orthorhombic ZnCuPt2 (space group Cmmm, no. 65)
functional: PET-OMat-S (machine-learned potential)
minimum optical phonon frequency ω_min at the Γ point (imaginary modes negative): 20.18 1/cm

CuNb2Sb3 (space group P-4m2), -1.5% uniaxial strain along [001]
functional: PET-MAD-S 1.6 (machine-learned potential)
minimum optical phonon frequency ω_min at the Γ point (imaginary modes negative): 89.15 1/cm

rock salt InN, -1% uniaxial deformation along [111]
functional: PBEsol
minimum optical phonon frequency ω_min at the Γ point (imaginary modes negative): 277.3 1/cm

YBS3 (space group C2/m), +0.75% biaxial strain in the (001) plane
functional: r2SCAN
minimum optical phonon frequency ω_min at the Γ point (imaginary modes negative): 103.8 1/cm

trigonal Al2YSc3N6 (space group P-3m1, no. 164)
functional: r2SCAN
minimum optical phonon frequency ω_min at the Γ point (imaginary modes negative): 97.50 1/cm
lattice thermal conductivity (κxx + κyy + κzz)/3 at 300 K: 9.342 W/mK
κL perpendicular to c at 300 K: 9.756 W/mK
κph ∥ c at 300 K: 8.513 W/mK
mean κ_lat of the monoisotopic crystal at T = 300 K: 9.343 W/mK

monoclinic In2Cu2S3Te (space group C2, no. 5)
functional: r2SCAN
minimum optical phonon frequency ω_min at the Γ point (imaginary modes negative): 65.25 1/cm

tetragonal Hg4CdTe5 (space group I-4, no. 82)
functional: Stillinger-Weber (force field)
minimum optical phonon frequency ω_min at the Γ point (imaginary modes negative): 52.14 1/cm

β-Sn (space group I41/amd)
functional: GFN1-xTB (tight binding)
minimum optical phonon frequency ω_min at the Γ point (imaginary modes negative): -55.51 1/cm

tetragonal AlNaI4 (space group I-4, no. 82)
functional: PET-OMAD-S+D3(BJ) (machine-learned potential)
minimum optical phonon frequency ω_min at the Γ point (imaginary modes negative): 20.69 1/cm

rhombohedral ZnSiAs2 (space group R3m, no. 160)
functional: r2SCAN
minimum optical phonon frequency ω_min at the Γ point (imaginary modes negative): 67.32 1/cm

PbMgSSe (space group R3m)
functional: r2SCAN
minimum optical phonon frequency ω_min at the Γ point (imaginary modes negative): 66.78 1/cm
lattice thermal conductivity (κxx + κyy + κzz)/3 at 300 K: 1.427 W/mK
κL perpendicular to c at 300 K: 1.427 W/mK
mean κ_lat of the monoisotopic crystal at T = 300 K: 1.432 W/mK

tetragonal Al2Ru3Mo (space group P4/mmm, no. 123)
functional: AM05
minimum optical phonon frequency ω_min at the Γ point (imaginary modes negative): 125.9 1/cm

Ba3Lu2O7 (space group I4/mmm), +2% biaxial strain in the (110) plane
functional: PBEsol
minimum optical phonon frequency ω_min at the Γ point (imaginary modes negative): 28.80 1/cm

orthorhombic MgHgSe2 (space group Pmc2_1, no. 26)
functional: r2SCAN
minimum optical phonon frequency ω_min at the Γ point (imaginary modes negative): 20.91 1/cm

monoclinic BiAg3Se4 (space group C2/m, no. 12)
functional: HSE06
minimum optical phonon frequency ω_min at the Γ point (imaginary modes negative): -78.35 1/cm

trigonal SnHf2S3Se3 (space group P3m1, no. 156), +3% (0001) biaxial strain, out-of-plane dimension fixed
functional: r²SCAN+D3(BJ)
minimum optical phonon frequency ω_min at the Γ point (imaginary modes negative): 15.83 1/cm

Ba2GaAl (space group R3m)
functional: HSE06
minimum optical phonon frequency ω_min at the Γ point (imaginary modes negative): 53.40 1/cm

monoclinic CdAu2SiSe3Te (space group Cm, no. 8)
functional: HSE06
minimum optical phonon frequency ω_min at the Γ point (imaginary modes negative): -29.18 1/cm

monoclinic CdCu2SiS2Te2 (space group C2, no. 5), +2% uniaxial deformation along [001]
functional: PET-OMat-S (machine-learned potential)
minimum optical phonon frequency ω_min at the Γ point (imaginary modes negative): 49.28 1/cm

rhombohedral SnPbSc2O6 (space group R-3, no. 148)
functional: PBEsol
minimum optical phonon frequency ω_min at the Γ point (imaginary modes negative): 54.10 1/cm
relative permittivity εr (electronic contribution, averaged over directions): 4.962
κL perpendicular to c at 300 K: 3.525 W/mK
long-wavelength refractive index n∞ averaged over polarisation directions: 2.228
optical anisotropy Δn (ne − no): -0.190

tetragonal ScGaLi2O4 (space group I-4, no. 82), fixed Li2GaAlO4 cell
functional: MACE-MPA-0 (machine-learned potential)
minimum optical phonon frequency ω_min at the Γ point (imaginary modes negative): 203.7 1/cm

rhombohedral SnIn2ZnO6 (space group R3, no. 146), -2.4% uniaxial deformation along [0001]
functional: r2SCAN
minimum optical phonon frequency ω_min at the Γ point (imaginary modes negative): 120.3 1/cm
relative permittivity εr (electronic contribution, averaged over directions): 4.378
long-wavelength refractive index n∞ averaged over polarisation directions: 2.092

trigonal Ga3In3As4P2 (space group P3m1, no. 156)
functional: r2SCAN
minimum optical phonon frequency ω_min at the Γ point (imaginary modes negative): 33.49 1/cm
lattice thermal conductivity (κxx + κyy + κzz)/3 at 300 K: 15.95 W/mK
κL perpendicular to c at 300 K: 18.55 W/mK
mean κ_lat of the monoisotopic crystal at T = 300 K: 16.08 W/mK

Ti2Ru3Al (space group P4/mmm)
functional: PET-OMat-S (machine-learned potential)
minimum optical phonon frequency ω_min at the Γ point (imaginary modes negative): 113.0 1/cm

tetragonal Zn3PdSr (space group I4mm, no. 107)
functional: HSE06
minimum optical phonon frequency ω_min at the Γ point (imaginary modes negative): 72.19 1/cm

monoclinic K5H4F (space group C2/m, no. 12)
functional: r2SCAN
minimum optical phonon frequency ω_min at the Γ point (imaginary modes negative): 77.00 1/cm

trigonal Ga4P2AsSb (space group P3m1, no. 156)
functional: HSE06
minimum optical phonon frequency ω_min at the Γ point (imaginary modes negative): 44.89 1/cm

monoclinic MgNaRbO2 (space group C2/c, no. 15), +3% (001) biaxial strain, out-of-plane dimension fixed
functional: r²SCAN+D3(BJ)
minimum optical phonon frequency ω_min at the Γ point (imaginary modes negative): 54.34 1/cm
relative permittivity εr (electronic contribution, averaged over directions): 2.827
long-wavelength refractive index n∞ averaged over polarisation directions: 1.681

orthorhombic SrO4Br2 (space group Ccce, no. 68)
functional: BLYP+D3(BJ)
minimum optical phonon frequency ω_min at the Γ point (imaginary modes negative): 72.50 1/cm

rhombohedral MoLiCl6 (space group R-3, no. 148)
functional: PET-OMat-S (machine-learned potential)
minimum optical phonon frequency ω_min at the Γ point (imaginary modes negative): 63.97 1/cm

hexagonal MnCoGe (space group P63/mmc), +2.4% biaxial strain in the (10-10) plane
functional: HSEsol
minimum optical phonon frequency ω_min at the Γ point (imaginary modes negative): -60.55 1/cm

tetragonal GaAlSrGe2 (space group I-4m2, no. 119)
functional: PET-MAD-S 1.6 (machine-learned potential)
remark: doubtful: it relaxed to a cell whose proportions differ from the given one's by over 8%
minimum optical phonon frequency ω_min at the Γ point (imaginary modes negative): 74.45 1/cm